r2SCAN run on HfTi3C2S2 [P3m1] finished: CIE 1976 lightness = 72, CIELAB a* (+ red, − green) = 1, color parameter b* = 11, chroma in the CIE L*a*b* colour space = 11
r2SCAN run on Ru6Al5As (ruthenium aluminum arsenide) [#71] finished: CIE 1976 lightness = 63, CIELAB a* (+ red, − green) = -4, color parameter b* = -11, chroma in the CIE L*a*b* colour space = 12
r2SCAN run on Ag3Zn2 [C2/m] finished: CIE 1976 lightness = 89, CIELAB a* (+ red, − green) = 6, color parameter b* = 8, chroma in the CIE L*a*b* colour space = 10
r2SCAN run on MgPd4Ag3 intermetallic [#139] finished: CIE 1976 lightness = 80, CIELAB a* (+ red, − green) = 1, color parameter b* = 4, chroma in the CIE L*a*b* colour space = 4
r2SCAN run on Zr3Pd4P4 (zirconium palladium phosphide) [#6] finished: CIE 1976 lightness = 76, CIELAB a* (+ red, − green) = 1, color parameter b* = 4, chroma in the CIE L*a*b* colour space = 4
r2SCAN run on Ca4Ag2ZnGa intermetallic [#166] finished: CIE 1976 lightness = 70, CIELAB a* (+ red, − green) = 19, color parameter b* = -5, chroma in the CIE L*a*b* colour space = 20
r2SCAN run on GdB12 (gadolinium boride) [#225] finished: CIE 1976 lightness = 65, CIELAB a* (+ red, − green) = -1, color parameter b* = -9, chroma in the CIE L*a*b* colour space = 9
r2SCAN run on ScMg2Ag [Cmcm] finished: CIE 1976 lightness = 84, CIELAB a* (+ red, − green) = 0.00, color parameter b* = 14, chroma in the CIE L*a*b* colour space = 14
r2SCAN run on Zr3NbSn2C2 [P3m1] finished: CIE 1976 lightness = 74, CIELAB a* (+ red, − green) = 0.00, color parameter b* = -1, chroma in the CIE L*a*b* colour space = 1
r2SCAN run on Mg2Au5Al intermetallic [#55] finished: CIE 1976 lightness = 91, CIELAB a* (+ red, − green) = 0.00, color parameter b* = 3, chroma in the CIE L*a*b* colour space = 3
r2SCAN run on Au3AlSn intermetallic [#12] finished: CIE 1976 lightness = 88, CIELAB a* (+ red, − green) = -1, color parameter b* = 5, chroma in the CIE L*a*b* colour space = 5
r2SCAN run on LaScPd4 intermetallic [#63] finished: CIE 1976 lightness = 78, CIELAB a* (+ red, − green) = -2, color parameter b* = -1, chroma in the CIE L*a*b* colour space = 2
r2SCAN run on Ti4CrTc5 intermetallic [#123] finished: CIE 1976 lightness = 79, CIELAB a* (+ red, − green) = 2, color parameter b* = -2, chroma in the CIE L*a*b* colour space = 2
r2SCAN run on CaAg2Sn intermetallic [#59] finished: CIE 1976 lightness = 84, CIELAB a* (+ red, − green) = 2, color parameter b* = 2, chroma in the CIE L*a*b* colour space = 3
r2SCAN+rVV10 run on BaBi4O6Br2 [#139] finished: CIE 1976 lightness = 53, CIELAB a* (+ red, − green) = -2, color parameter b* = -1, chroma in the CIE L*a*b* colour space = 2
r2SCAN run on BaMgAuAl2 intermetallic [#44] finished: CIE 1976 lightness = 82, CIELAB a* (+ red, − green) = -2, color parameter b* = 3, chroma in the CIE L*a*b* colour space = 4
r2SCAN run on Ta14NbIr intermetallic [#65] finished: CIE 1976 lightness = 78, CIELAB a* (+ red, − green) = 1, color parameter b* = 3, chroma in the CIE L*a*b* colour space = 3
r2SCAN run on BaAuAl2Ge (barium gold aluminum germanide) [#107] finished: CIE 1976 lightness = 78, CIELAB a* (+ red, − green) = -3, color parameter b* = -2, chroma in the CIE L*a*b* colour space = 4
r2SCAN run on Hf2MnIr intermetallic [#225] finished: CIE 1976 lightness = 77, CIELAB a* (+ red, − green) = -2, color parameter b* = -2, chroma in the CIE L*a*b* colour space = 3
r2SCAN run on Sr2AgAu4Si3 [P-4m2] finished: CIE 1976 lightness = 80, CIELAB a* (+ red, − green) = -1, color parameter b* = -1, chroma in the CIE L*a*b* colour space = 2
r2SCAN run on Ag5Ge2O6 [#162] finished: CIE 1976 lightness = 49, CIELAB a* (+ red, − green) = 3, color parameter b* = -7, chroma in the CIE L*a*b* colour space = 7
r2SCAN run on Zr4AuC2As [#187] finished: CIE 1976 lightness = 67, CIELAB a* (+ red, − green) = -5, color parameter b* = -7, chroma in the CIE L*a*b* colour space = 9
r2SCAN run on ScMgPd2Al2 intermetallic [#164] finished: CIE 1976 lightness = 75, CIELAB a* (+ red, − green) = 11, color parameter b* = 4, chroma in the CIE L*a*b* colour space = 11
r2SCAN run on Ni2AuIn intermetallic [#123] finished: CIE 1976 lightness = 79, CIELAB a* (+ red, − green) = 0.00, color parameter b* = 6, chroma in the CIE L*a*b* colour space = 6